Calculated properties

With scalar-relativistic PBE0, we obtain for a free pair of neutral germanium and cesium atoms (pair energy minus the sum of the isolated-atom energies, lowest state found) (remark: not checked against measurements) an interaction energy (1.3 Å apart) of 64.23 eV, an interaction energy (1.4 Å apart) of 44.50 eV, an interaction energy (1.5 Å apart) of 30.79 eV, an interaction energy (1.6 Å apart) of 21.24 eV, an interaction energy (1.8 Å apart) of 9.956 eV and an interaction energy (2 Å apart) of 4.452 eV.
With harmonic transition-state theory on r2SCAN+rVV10//rev-vdW-DF2, we obtain for the surface reaction SiF2I* → SiFI* + F* on the Ni-terminated δ-Ni2Si(100) surface (axes b < a < c) (remark: the same calculation in rev-vdW-DF2 missed its lab check on barriers; an adsorbate has partly split) a log10 of the backward rate constant in s⁻¹ (300 °C, per site at unit coverages) of 6.0.
Calculations on a coherent epitaxial Pt layer on the clean TiN(111) surface with Ti as the outermost substrate layer with rev-vdW-DF2 (remark: the same calculation in r2SCAN+rVV10 missed its lab check on wetting; the slab's magnetism may be an artefact) yield an energy per atom to add monolayer 1 from the unstrained bulk metal (negative if it wets) of -1.38 eV, an energy per atom to add monolayer 2 from the unstrained bulk metal of 0.45 eV, an energy per atom to add monolayer 3 from the unstrained bulk metal of 0.28 eV and a change in surface energy from the first monolayer, against the bulk metal of -2.85 J/m².
Calculations on Ti5Si3 (#193) with RPBE (remark: not checked against measurements) yield a Schottky defect formation energy per formula unit (defects far apart) of 18.51 eV, an antisite pair formation energy (defects far apart) of 4.74 eV, a Ti Frenkel pair formation energy (defects far apart) of 5.32 eV and a Si Frenkel pair formation energy (defects far apart) of 3.45 eV.
Calculations on an O atom (neighbours In at 2.08 Å (which has 4 O), Zn at 2.09 Å (5 O), In at 2.11 Å (5 O), In at 2.52 Å (6 O)) in amorphous In-Ga-Zn oxide (In:Ga:Zn = 10:1:1) (defect-free, quenched sample 3, 1 eV broadening, energy scale calibrated to ZnO's measured peak) with r2SCAN with a full core hole (remark: not checked against measurements; a learned potential made the glass) yield a peak cross-section of the O K-edge absorption (1st of 4 peaks) of 0.96 Mb, a peak cross-section of the O K-edge absorption (2nd of 4 peaks) of 0.87 Mb, a peak cross-section of the O K-edge absorption (3rd of 4 peaks) of 0.85 Mb and a peak cross-section of the O K-edge absorption (4th of 4 peaks) of 0.45 Mb.
Calculations on tetragonal (P42/nmc) Hf0.5Zr0.5O2 with Al on 6.25% of the cation sites and compensating vacancies on 1.56% of the O sites (clamped to the polar phase's (001) plane at -3% biaxial strain, in its own lowest orientation, one quasi-random Hf15Zr15Al2O63 cell) with r2SCAN+rVV10 (remark: the tetragonal cell is distorted, and is tetragonal only on average) yield an effective coordination number of Al of 4.0, a mean bond length of Al of 1.787 Å, an effective coordination number of Hf of 6.2, a mean bond length of Hf of 2.100 Å, an effective coordination number of Zr of 6.5 and a mean bond length of Zr of 2.129 Å.
With r2SCAN+rVV10//rev-vdW-DF2, we obtain for an adlayer of NbCp on Si-terminated NbSi2(10-12) (simulation cell of 1.53 nm² in the surface plane) (remark: not checked against measurements; may be too high, as it was run without spin) a mean formation energy per adsorbate (0.7 per nm², against Nb(s), CH4(g) and H2(g)) of 3.71 eV and a mean formation energy per adsorbate (1.3 per nm², against Nb(s), CH4(g) and H2(g)) of 3.79 eV.
Calculations on InMe3 adsorbed on bare Si0.5Ge0.5(100), with buckled dimers (p(2×2)) (coverage 0.82 per nm², reacted: split into InCH3 (on Ge and Si), CH3 (on Ge) and CH3 (on Si), 2 In-C bonds opened) with RPBE-D3//r2SCAN+rVV10 (remark: the same calculation in r2SCAN+rVV10 missed its lab check; one random arrangement of the alloy) yield a reactive adsorption energy from the gas (negative if exothermic) of -3.41 eV.
With B2GP-PLYP-D3(BJ)//ωB97X-D3(BJ), we obtain for the gas-phase dissociative ionization e⁻ + AlCl2(dmp) → AlCl(dmp)⁺ + Cl + 2 e⁻ (dmp: 3-dimethylaminopropyl) (remark: not checked against measurements) a thermochemical threshold energy at 0 K of 10.60 eV.
Calculations on the reaction OctPO3H2 → C8H18O3P* + H* (by O-H scission; OctPO3H2 = octylphosphonic acid) on bare Cu(111) (1.48 nm² cell, gas at 10 Pa) with transition-state theory on rev-vdW-DF2//r2SCAN+rVV10 (remark: this method missed its lab check on sticking probabilities; assumes that the H is carried off; crowded by its periodic images) yield a log10 of the net rate per site in s⁻¹, ignoring competing reactions (150 °C) of 4.3, a log10 of the net rate per site in s⁻¹, ignoring competing reactions (250 °C) of 4.2, a log10 of the net rate per site in s⁻¹, ignoring competing reactions (350 °C) of 3.9 and a log10 of the net rate per site in s⁻¹, ignoring competing reactions (450 °C) of 3.3.
With transition-state theory on HSE06-D3(BJ)//r2SCAN+rVV10, we obtain for MoO2Cl2 adsorbed on a full inhibitor layer of trimethoxy(propyl)silane (bound by Si(nPr)(OMe)3 + H* → SiC5H13O2* + CH4O; 2.3 per nm²) on hydroxylated monoclinic ZrO2(-111) facet bearing 4.5 bridging OH groups per square nanometer (in-plane cell area 1.33 nm², pressure of the gas 10 Pa) (remark: not checked against measurements; with estimated vibrations) a log10 of the equilibrium fractional coverage by the intact molecule, ignoring reactions (400 °C) of -9.7.
With harmonic transition-state theory on r2SCAN+rVV10//rev-vdW-DF2, we obtain for the bond scission of adsorbed CH3CH2CH that gives CH3CH2C* and H* on iridium (211) (remark: the same calculation in rev-vdW-DF2 missed its lab check on barriers) a log10 of the forward rate constant in s⁻¹ (200 °C) of 11.8, a log10 of the forward rate constant in s⁻¹ (300 °C) of 12.0, a log10 of the forward rate constant in s⁻¹ (400 °C) of 12.2 and a log10 of the backward rate constant in s⁻¹ (300 °C, per site at unit coverages) of 5.1.
Calculations on tricarbonyl(trimethylenemethane)ruthenium adsorbed on a full inhibitor layer of acetylacetone (enol) (bound by Hacac + OH* → C5H7O2* + H2O; 2.0 per nm²), less one molecule per cell, on amorphous TiO2 surface with an OH density of 4.1 nm⁻² (in-plane cell area 1.46 nm², pressure of the gas 10 Pa) with transition-state theory on optB88-vdW//r2SCAN+rVV10 (remark: not checked against measurements; one patch of a glass that a learned potential made; with estimated vibrations) yield a log10 of the equilibrium fractional coverage by the intact molecule, ignoring reactions (250 °C) of -5.2.
Calculations on an O atom (bonded to 1 In and 2 Zn at 1.82 to 2.06 Å) in a-In–Ga–Zn–O with cation ratio In:Ga:Zn = 4:1:1 (defect-free quenched configuration #2) with r2SCAN with semicore states (remark: such values missed their lab check; a learned potential made the glass) yield a quadrupole coupling C_Q of ¹⁷O of 3.75 MHz.
Calculations on a B interstitial (B_i) in cubic Y2O3 (in the lowest-lying minimum on its diffusion path) with HSE06 hybrid DFT (remark: a rival form or path lies close; not checked against measurements) yield a relaxation volume (charge +3, Fermi level at the valence band top) of 12.2 Å³ and a relaxation volume (charge +3, Fermi level at the conduction band bottom) of 26.1 Å³.
With r2SCAN meta-GGA, we obtain for an O atom (bonded to 4 In; 3.83 Å from the defect) at an O vacancy holding two H (charge 0; as two H on metals; the missing O was bonded to 3 In and 1 Zn; nearest metals Zn at 2.1 Å, In at 2.2 Å, In at 2.3 Å, In at 2.5 Å and Zn at 3.1 Å) in a-In–Ga–Zn–O with cation ratio In:Ga:Zn = 4:2:3 (remark: not checked against measurements; a learned potential made the glass; with the core hole its sign may differ) an initial-state O 1s binding-energy shift (relative to its element's mean in the defect-free film) of -0.01 eV and an initial-state O 1s binding-energy shift (relative to the same atom without the defect) of 0.16 eV.